Simulation summary

When a sheet of GaAlSeS (space group P-3m1) (2 layers) is calculated with HSE06+BSE, the exciton binding energy (lowest direct state) is 0.406 eV.
When CaGa₂AsPO₇ (space group No. 146) is calculated with HSE06+BSE, the exciton binding energy (lowest direct state) is 0.947 eV, the energy of the first bright exciton is 4.003 eV and the index of refraction n at a wavelength of 589 nm accounting for electron-hole attraction is 1.898.
When strontium gallium fluoride (SrGaF₅) (space group No. 15) is calculated with HSE06+BSE, the exciton binding energy (lowest direct state) is 2.092 eV, the energy of the first bright exciton is 6.462 eV and the index of refraction n at a wavelength of 589 nm accounting for electron-hole attraction is 1.474.
When Ge₂ZrF₈ (space group No. 12) is calculated with HSE06+BSE, the exciton binding energy (lowest direct state) is 1.185 eV, the energy of the first bright exciton is 4.680 eV and the index of refraction n at a wavelength of 589 nm accounting for electron-hole attraction is 1.831.
When LaYSi₂O₇ (space group No. 5) is calculated with HSE06+BSE (remark: doubtful), the exciton binding energy (lowest direct state) is 0.911 eV, the energy of the first bright exciton is 5.627 eV and the index of refraction n at a wavelength of 589 nm accounting for electron-hole attraction is 1.842.
We ran HSE06+BSE on Cs₂AlHF₄ (space group No. 123) and found that its exciton binding energy (lowest direct state) is 1.327 eV, its energy of the first bright exciton is 5.031 eV and its index of refraction n at a wavelength of 589 nm accounting for electron-hole attraction is 1.553.
When a two-dimensional crystal of indium gallium selenide (In₃GaSe₄) (space group No. 8) (layer number N = 1) is calculated with HSE06+BSE, the exciton binding energy (lowest direct state) is 0.535 eV.
When a two-dimensional crystal of GaSF (space group No. 160) (2 ML) is calculated with HSE06+BSE, the exciton binding energy (lowest direct state) is 0.564 eV.
We ran HSE06+BSE on a two-dimensional crystal of BSe (space group No. 166) (layer number N = 1) and found that its exciton binding energy (lowest direct state) is 0.801 eV and its energy of the first bright exciton is 3.457 eV.
We ran G0W0+BSE on potassium hafnium hydride (K₂HfH₆) (space group No. 189) and found that its exciton binding energy (lowest direct state) is 1.120 eV, its energy of the first bright exciton is 5.513 eV and its index of refraction n at a wavelength of 589 nm accounting for electron-hole attraction is 1.981.
We ran G0W0+BSE on the (100) face of aluminum sulfide (Al₂S₃) (space group No. 12) (7.4 Å slab) and found that its exciton binding energy (lowest direct state) is 0.803 eV and its energy of the first bright exciton is 3.315 eV.
When Zr₂SiGeO₈ (space group No. 119) is calculated with G0W0+BSE, the exciton binding energy (lowest direct state) is 0.989 eV, the energy of the first bright exciton is 6.150 eV and the index of refraction n at a wavelength of 589 nm accounting for electron-hole attraction is 1.980.
In experiments on CaZrSi2O7 (C2), the refractive index is 1.736 (gittinsite, at 589 nm). When gittinsite (CaZrSi₂O₇) is calculated with HSE06+BSE, the exciton binding energy (lowest direct state) is 1.373 eV, the energy of the first bright exciton is 5.436 eV and the index of refraction n at a wavelength of 589 nm accounting for electron-hole attraction is 1.858.
When Hf3SnO8 (space group P2) is calculated with HSE06+BSE, the exciton binding energy (lowest direct state) is 0.650 eV, the energy of the first bright exciton is 4.965 eV and the index of refraction n at a wavelength of 589 nm accounting for electron-hole attraction is 2.091.
In the lab, Ba0.5Sr0.5TiO3 (alloy, Pm-3m) shows a refractive index of 1.97 (film, at 800 nm). When barium strontium titanium oxide (BaSrTi₂O₆) (space group No. 44) is calculated with HSE06+BSE, the exciton binding energy (lowest direct state) is 0.380 eV and the index of refraction n at a wavelength of 589 nm accounting for electron-hole attraction is 2.466.
When the (110) surface of CsAuC2 (space group P4/mmm) (6.7 Å film) is calculated with HSE06+BSE, the exciton binding energy (lowest direct state) is 1.411 eV and the energy of the first bright exciton is 1.705 eV.